With GGA-PBEsol, we obtain for a hexagonal MgPbSSe(11-20) slab (P-6m2, No. 187) (d_slab = 9.9 Å) a surface formation energy of 0.49 J/m².
With r²SCAN, we obtain for the (101) face of tetragonal CuAl2Se4 (copper aluminum selenide) (I-42m, No. 121) (d_slab = 14.3 Å) a surface formation energy of 0.63 J/m².
With r2SCAN+SOC, we obtain for the (010) face of monoclinic LuO2 (lutetium oxide) (C2/m, No. 12) (d_slab = 5.3 Å) a surface formation energy of 1.68 J/m².
With r2SCAN+SOC, we obtain for the (010) surface of CsTlCu2Cl4 (I222) (4.0 Å film) (remark: doubtful: it includes the strain energy of another functional's geometry) a surface formation energy of 0.13 J/m².
With HSE03, we obtain for a tetragonal intermetallic TiNb2Mo3(110) slab (P4/mmm, No. 123) (d_slab = 9.0 Å) (remark: doubtful: it includes the strain energy of another functional's geometry) a surface formation energy of 2.57 J/m².
Calculations on a tetragonal intermetallic Ti3MoCu2(110) slab (P4/mmm, No. 123) (d_slab = 6.7 Å) with EAM (force field) yield a surface formation energy of 1.63 J/m².
With PET-OMat-S (machine-learned potential), we obtain for a tetragonal intermetallic Mn3Co5Ni2(110) slab (P4/mmm, No. 123) (d_slab = 5.2 Å) (remark: not the ground state) a surface formation energy of 2.27 J/m².
Calculations on an orthorhombic AsBa2BiHg(100) slab (Cmc2_1, No. 36) (d_slab = 7.2 Å) with GGA-PBEsol yield a surface formation energy of 0.60 J/m².
Calculations on the (10-10) face of rhombohedral Sc2BiSe (scandium bismuth selenide) (R-3m, No. 166) (d_slab = 5.7 Å) with r2SCAN+D3(BJ) (remark: doubtful: it includes the strain energy of another functional's geometry) yield a surface formation energy of 1.20 J/m².
Calculations on a trigonal BaGaGeH(11-20) slab (P3m1, No. 156) (d_slab = 4.3 Å) with LDA (remark: doubtful: it includes the strain energy of another functional's geometry) yield a surface formation energy of 0.93 J/m².
With r²SCAN, we obtain for a tetragonal intermetallic NiCu4Al5(101) slab (P4/mmm, No. 123) (d_slab = 11.6 Å) a surface formation energy of 1.60 J/m².
With LAK, we obtain for the (100) face of tetragonal SrHF (strontium hydride fluoride) (P4/nmm, No. 129) (d_slab = 14.3 Å) (remark: doubtful: it includes the strain energy of another functional's geometry) a surface formation energy of 0.63 J/m².
With r²SCAN, we obtain for the (101) surface of Ca4PtAu (P4/mmm) (16.2 Å film) a surface formation energy of 0.49 J/m².
Calculations on the (100) surface of MnAl3 (P42/mnm) (15.5 Å film) with r²SCAN yield a surface formation energy of 1.62 J/m².
Calculations on the (010) face of monoclinic NdO2 (neodymium dioxide) (C2/m, No. 12) (d_slab = 4.0 Å) with PET-OMat-S+D3(BJ) (machine-learned potential) yield a surface formation energy of 1.21 J/m².
Calculations on a tetragonal intermetallic Mn3FeNi2(110) slab (P4/mmm, No. 123) (d_slab = 4.0 Å) with LDA+SOC (remark: doubtful: it includes the strain energy of another functional's geometry) yield a surface formation energy of 2.70 J/m².